Computed values

## amorphous ternary oxide containing indium and zinc in a mole ratio of 1 to 2, O atom (bonded to 2 In and 2 Zn; 1.74 Å from the defect) at interstitial H (charge +1; as a hydroxyl; nearest metals Zn at 2.3 Å, Zn at 2.4 Å, In at 2.5 Å, Zn at 2.5 Å and Zn at 2.6 Å)
HSE06 on r2SCAN geometries results
remark: such values missed their lab check; a learned potential made the glass
¹⁷O C_Q: 2.27 MHz

## amorphous In-Ga-Zn-O (In:Ga:Zn = 3:1:1), O atom (bonded to 3 In and 1 Ga at 1.82 to 2.39 Å), defect-free, quenched sample 8
r2SCAN results
remark: such values missed their lab check; a learned potential made the glass
¹⁷O C_Q: -2.38 MHz
quadrupolar asymmetry parameter η_Q: 0.66

## amorphous In-Ga-Zn-O (In:Ga:Zn = 3:2:1), O atom (bonded to 1 In and 2 Ga; 3.17 Å from the defect) at interstitial H (charge -1; as H on metal; nearest metals Zn at 1.8 Å, In at 1.8 Å, In at 2.7 Å, Zn at 3.3 Å and Zn at 3.3 Å)
r2SCAN results
remark: such values missed their lab check; a learned potential made the glass; usually not the lowest form at this charge
¹⁷O C_Q: 5.52 MHz
quadrupolar asymmetry parameter η_Q: 0.50

## amorphous ternary oxide containing indium and gallium in a mole ratio of 1 to 1, O atom (bonded to 1 In and 2 Ga at 1.81 to 2.13 Å), defect-free, quenched sample 8
HSE06 on r2SCAN geometries results
remark: such values missed their lab check; a learned potential made the glass
¹⁷O C_Q: 6.10 MHz

## amorphous In-Ga oxide (In:Ga = 1:2), O atom (bonded to 3 Ga at 1.82 to 2.01 Å), defect-free, quenched sample 5
HSE06 on r2SCAN geometries results
remark: such values missed their lab check; a learned potential made the glass
¹⁷O C_Q: 4.65 MHz

## amorphous In-Ga-Zn oxide (In:Ga:Zn = 2:3:1), O atom (bonded to 2 In, 1 Ga and 1 Zn; 3.19 Å from the defect) at an O vacancy (charge +2; the missing O was bonded to 2 In and 2 Zn; nearest metals In at 1.8 Å, Zn at 2.0 Å, Zn at 2.3 Å, In at 3.0 Å and Ga at 3.3 Å)
LAK on r2SCAN geometries results
remark: such values missed their lab check; a learned potential made the glass
¹⁷O C_Q: 3.11 MHz

## amorphous In-Zn oxide (In:Zn = 2:1), O atom (bonded to 3 In and 1 Zn; 3.56 Å from the defect) at interstitial H (charge -1; as a hydroxyl; nearest metals Zn at 2.5 Å, Zn at 2.6 Å, In at 2.7 Å, In at 2.8 Å and In at 2.9 Å)
HSE06 on r2SCAN geometries results
remark: such values missed their lab check; a learned potential made the glass; metals trap two of the electrons, and in HSE06 such forms are almost never as stable as charge +1; includes a lasting rearrangement of the glass; the sign means little, as η is near 1
¹⁷O C_Q: -0.79 MHz

## amorphous In-Ga-Zn-O (In:Ga:Zn = 1:4:1), O atom (bonded to 2 In and 1 Ga; to 2 In and 2 Ga without the defect; 2.33 Å from the defect) at an O vacancy (charge +2; the missing O was bonded to 1 In, 2 Ga and 1 Zn; nearest metals Ga at 1.9 Å, Zn at 2.2 Å, In at 2.3 Å, Ga at 2.4 Å and Ga at 3.5 Å)
r2SCAN results
remark: such values missed their lab check; a learned potential made the glass; includes a lasting rearrangement of the glass
¹⁷O C_Q: 3.13 MHz
quadrupolar asymmetry parameter η_Q: 0.86

## amorphous Ga-Zn oxide (Ga:Zn = 1:2), O atom (bonded to 2 Ga and 2 Zn; 3.93 Å from the defect) at interstitial H (charge -1; as H on metal; nearest metals Zn at 1.7 Å, Zn at 1.7 Å, Zn at 2.6 Å, Ga at 2.7 Å and Zn at 2.7 Å)
r2SCAN results
remark: such values missed their lab check; a learned potential made the glass; usually not the lowest form at this charge
¹⁷O C_Q: 3.06 MHz
quadrupolar asymmetry parameter η_Q: 0.64

## amorphous In-Ga-Zn-O (In:Ga:Zn = 2:1:3), O atom (bonded to 2 In, 1 Ga and 1 Zn at 1.98 to 2.22 Å), defect-free, quenched sample 3
HSE06 on r2SCAN geometries results
remark: such values missed their lab check; a learned potential made the glass
¹⁷O C_Q: 4.11 MHz

## amorphous ternary oxide containing indium and zinc in a mole ratio of 1 to 1, O atom (bonded to 3 In; 2.57 Å from the defect) at interstitial H (charge -1; as a hydroxyl; nearest metals In at 2.6 Å, In at 2.7 Å, In at 3.2 Å, In at 3.2 Å and In at 3.4 Å)
LAK on r2SCAN geometries results
remark: such values missed their lab check; a learned potential made the glass; it may ionize in a larger cell; metals trap two of the electrons, and in HSE06 such forms are almost never as stable as charge +1
¹⁷O C_Q: 4.48 MHz

## amorphous ternary oxide containing gallium and zinc in a mole ratio of 1 to 1, O atom (bonded to 1 Ga and 2 Zn at 1.80 to 1.95 Å) (the highest in coupling of 3 such), defect-free, quenched sample 6
r2SCAN results
remark: such values missed their lab check; a learned potential made the glass
¹⁷O C_Q: 4.83 MHz
quadrupolar asymmetry parameter η_Q: 0.44

## amorphous In-Ga-Zn-O (In:Ga:Zn = 5:1:3), O atom (bonded to 1 In, 1 Ga and 1 Zn; 2.87 Å from the defect) at an O vacancy holding one H (charge +1; as H on metal; the missing O was bonded to 4 In; nearest metals In at 2.0 Å, In at 2.0 Å, In at 2.3 Å, In at 3.6 Å and In at 3.6 Å)
r2SCAN results
remark: such values missed their lab check; a learned potential made the glass
¹⁷O C_Q: -5.03 MHz
quadrupolar asymmetry parameter η_Q: 0.86

## amorphous Ga-Zn oxide (Ga:Zn = 1:5), O atom (bonded to 4 Zn; 2.92 Å from the defect) at an O vacancy with one H 2.3 Å away (charge -1; as H on metal; the missing O was bonded to 2 Ga and 1 Zn; the metals nearest to the vacant site are Ga at 1.6 Å, Ga at 1.8 Å, Zn at 2.5 Å, Zn at 2.9 Å and Zn at 3.3 Å)
HSE06 on r2SCAN geometries results
remark: such values missed their lab check; a learned potential made the glass; metals trap two of the electrons, and in HSE06 such forms are almost never as stable as charge +1
¹⁷O C_Q: 2.60 MHz

## amorphous ternary oxide containing indium and gallium in a mole ratio of 1 to 5, O atom (of a hydroxyl; neighbours Ga at 1.88 Å (which has 4 O), Ga at 1.89 Å (5 O); H at 1.043 Å; 1.04 Å from the defect) at interstitial H (charge +1; as a hydroxyl; nearest metals Ga at 2.3 Å, Ga at 2.6 Å, Ga at 2.8 Å, Ga at 2.8 Å and Ga at 2.8 Å)
HSE06 on r2SCAN geometries results
remark: such values missed their lab check; a learned potential made the glass
¹⁷O C_Q: 5.01 MHz
quadrupolar asymmetry parameter η_Q: 0.43

## a-InGaZnO4 (cooling rate 270 K/ps), O atom (neighbours Ga at 1.85 Å (which has 2 O), Ga at 1.92 Å (5 O), In at 2.16 Å (6 O); 2.54 Å from the defect) at an O vacancy with one H 2.7 Å away (charge -1; as H on metal; the missing O was bonded to 1 In, 1 Ga and 1 Zn; the metals nearest to the vacant site are In at 1.3 Å, Ga at 1.6 Å, Zn at 2.7 Å, In at 3.1 Å and Ga at 3.4 Å)
LAK on r2SCAN geometries results
remark: such values missed their lab check; a learned potential made the glass; metals trap two of the electrons, and in HSE06 such forms are almost never as stable as charge +1; the sign means little, as η is near 1
¹⁷O C_Q: 4.10 MHz
quadrupolar asymmetry parameter η_Q: 0.93